Calculated properties

1. Ga6AlSb7 (Cm): r2SCAN lattice parameter a 7.517 Å, unit cell dimension b 4.339 Å, c-axis lattice parameter 24.93 Å
2. MnCoNi2 (P4/mmm), V substituting for Mn, 1 in 8: r2SCAN (remark: doubtful) lattice parameter a 3.577 Å, c-axis lattice parameter 3.531 Å, doped-site bond distance d$_{avg}$, averaged over the 12 nearest neighbours 2.506 Å, lattice volume change on a per-atom basis -1.029 %
3. delafossite PtCoO$_{2}$, nickel replacing cobalt, 1 out of 7: r2SCAN lattice parameter a 2.825 Å, c-axis lattice parameter 17.88 Å, doped-site bond distance d$_{avg}$, averaged over the 6 nearest neighbours 1.959 Å, lattice volume change on a per-atom basis 0.706 %
4. orthorhombic Mg$_{5}$Zn$_{2}$O$_{7}$ (Immm): HSE06 lattice parameter a 2.989 Å, unit cell dimension b 4.220 Å, c-axis lattice parameter 20.91 Å